{"formula": "[Ta(O2)2(OH)2(H2O)]⁻ in aqueous solution", "case": "distorted pentagonal bipyramidal, singlet, ligand bound by 4 O; ligand, in any protonation state: peroxide", "xc": "ωB97M-V/SMD//B3LYP-D4 with no outer waters", "q_IAO(Ta) [e]": 1.92, "⟨q_IAO(O2)⟩ per ligand [e]": -1.09, "mean IAO charge of the hydroxo ligands [e]": -0.45, "total IAO partial charge of the H₂O ligand [e]": 0.16, "IAO charge on the most positive H [e]": 0.435}
{"formula": "Pt(CH3)(CO)2* → Pt(CH3)(CO)* + CO* on Si-terminated PtSi(011) (b < a < c)", "xc": "RPBE//rev-vdW-DF2", "forward activation barrier from the adsorbed reactant [eV]": 0.33}
{"formula": "3C-CSi", "case": "B substitutional on Si (B_Si), at the chemical-potential limit giving the lowest formation energy, Δμ(B) = -0.16 eV, Δμ(Si) = -0.59 eV (elemental references)", "xc": "r2SCAN with HSE06 band edges + a hydrogenic model with r2SCAN's band mass", "remark": "not checked against measurements", "defect formation energy at the valence band maximum (q = 0) [eV]": 2.85}
{"formula": "a-InGaZnO4 at a low density of 5.53 g/cm³", "case": "O atom (neighbours Ga at 1.83 Å (which has 4 O), Ga at 1.88 Å (4 O), Zn at 2.07 Å (5 O); 3.77 Å from the defect) at an O vacancy (charge 0; the missing O was bonded to 1 In, 2 Ga and 1 Zn; nearest metals Zn at 1.5 Å, Ga at 1.7 Å, Ga at 2.3 Å, In at 2.4 Å and Ga at 3.7 Å)", "xc": "LAK on r2SCAN geometries", "remark": "such values missed their lab check; a learned potential made the glass", "C_Q (e²qQ/h) of ¹⁷O [MHz]": 4.71, "electric-field-gradient (EFG) asymmetry η": 0.84}
{"formula": "gas-phase EI fragmentation of (InI3)2 giving [InI3]⁺ + InI3 + 2e⁻", "xc": "B2GP-PLYP-D3(BJ)//ωB97X-D3(BJ)", "remark": "not checked against measurements", "thermodynamic energy threshold E_thr at 0 K [eV]": 10.40}
{"formula": "a-InGaZnO (In:Ga:Zn = 4:2:3)", "case": "Zn atom (bonded to 4 O; 3.44 Å from the defect) at interstitial H (charge -1; as a hydroxyl; nearest metals Zn at 2.4 Å, Ga at 2.5 Å, Zn at 3.0 Å, In at 3.2 Å and Ga at 3.3 Å)", "xc": "DFT (r2SCAN)", "remark": "not checked against measurements; a learned potential made the glass; it may ionize in a larger cell; metals trap two of the electrons, and in HSE06 such forms are almost never as stable as charge +1; includes a lasting rearrangement of the glass; without the cell's charged background, about 0.2 eV higher per unit of positive charge; with the core hole its sign may differ", "Zn 1s XPS binding energy shift (initial-state approximation) referenced to the mean of all Zn sites in the defect-free film [eV]": 0.02, "initial-state contribution to the Zn 1s binding energy shift, referenced to the same atom with no defect present [eV]": -0.21}
{"formula": "polar o-HfO2 (011) (bulk Pmn2_1, free-standing slab, 5 cation layers)", "case": "planes indexed in a 3.4 Å × 5.1 Å × 3.8 Å cell, no surface passivation, +/− faces refer to the polarization as cleaved", "xc": "PBEsol on r2SCAN+rVV10 geometries", "remark": "not checked against measurements; the film left that phase as it relaxed, and what it became depends on the search", "surface excess energy per unit area relative to the parent crystal, averaged over both sides [J m-2]": 0.870, "energy with respect to the bulk monoclinic (P21/c) phase [meV per cation]": 350.9, "vacuum level step across the film (positive-polarization side minus negative-polarization side) [eV]": 0.00}
{"formula": "Si dangling bond (three C back bonds) near the interface of SiO2 with the polar faces of 4H-SiC", "case": "0.8 Å into the 4H-SiC from interface 1, the Si face, (0001), of 4H-SiC against SiO2, total charge -1, reaction: Si-H + H in a bond of the channel → bare Si + H2", "xc": "HISS", "remark": "one path at one site in one model; the bonds that change differ from those named; an end point may not be fully relaxed; more than one step, with one saddle converged; the same calculation in HSE06 missed its lab check", "energy of the transition state relative to the neutral dangling bond alone, H2 in the gas and an electron at the conduction edge of 4H-SiC [eV]": 0.93}
{"formula": "an adlayer of CN on Si-terminated tetragonal WSi2(112)", "case": "1.24 nm² cell", "xc": "rev-vdW-DF2", "remark": "not checked against measurements; the surface itself rearranges; lies above a mixture of thinner and denser layers in rev-vdW-DF2", "mean energy of formation per adspecies at a surface density of 6.4 nm⁻², relative to CH4(g), NH3(g) and H2(g) [eV]": 2.60, "mean energy of formation per adspecies at a surface density of 8.0 nm⁻², relative to CH4(g), NH3(g) and H2(g) [eV]": 2.67}
{"formula": "gas-phase abstraction reaction of SiHCl3 with NH2 to give SiCl3 and NH3", "xc": "transition-state theory with Eckart tunneling on PBE0-D3(BJ)//ωB97X-D3(BJ)", "log10 k_HPL at 100 °C (k in cm³/molecule/s)": -12.8, "log10 k_HPL at 200 °C (k in cm³/molecule/s)": -12.7, "log10 k_HPL at 300 °C (k in cm³/molecule/s)": -12.7, "log10 k_HPL at 400 °C (k in cm³/molecule/s)": -12.6}
{"formula": "gaseous SnMe3(NC4H8)", "case": "name: trimethyl(pyrrolidino)tin", "xc": "B2GP-PLYP-D3(BJ)//ωB97X-D3(BJ)", "remark": "not checked against measurements; the ion is at best metastable", "electron affinity E(optimized neutral) − E(optimized anion) [eV]": -0.47, "anion vertical electron detachment energy (VEDE) [eV]": 0.92}
{"formula": "amorphous In-Zn-O with In:Zn = 1:3", "case": "Zn atom (bonded to 4 O; 3.44 Å from the defect) at interstitial H (charge +1; as a hydroxyl; nearest metals Zn at 2.5 Å, Zn at 2.5 Å, Zn at 2.5 Å, Zn at 2.6 Å and Zn at 2.7 Å)", "xc": "LAK on r2SCAN geometries", "remark": "such values missed their lab check; a learned potential made the glass", "⁶⁷Zn quadrupole coupling C_Q (eQV_zz/h) [MHz]": 24.4}